First-principles data

At the PBEsol on r2SCAN+rVV10 geometries level, a vacuum-separated ZrO2 (100) slab containing 4 cation planes and constructed from the cubic structure (space group Fm-3m) (nothing adsorbed on either face) (remark: not checked against measurements; the film left that phase as it relaxed, and what it became depends on the search) shows an excess energy per surface area (mean of both faces, relative to the crystal) of 1.173 J/m², an energy relative to the bulk monoclinic (P21/c) phase of 615.6 meV per cation and a magnitude of the difference between its faces' vacuum levels of 0.00 eV. According to r2SCAN on r2SCAN+rVV10 geometries, a free-standing (111) film of 5 cation layers cut from polar orthorhombic (Pca21) HfO2 (polar axis c, with 1 × (O added as a peroxide) on each face per 45 Å² cell) (remark: not checked against measurements; includes the effect of the field from its faces' net charge) has an excess energy per surface area (mean of both faces, relative to the crystal and free O2 at 0 K) of 1.567 J/m², an energy relative to the bulk monoclinic (P21/c) phase and free O2 at 0 K of 501.1 meV per cation and an energy change from the bare film (per O added as a peroxide, taking up O2, negative if favorable) of 0.184 eV.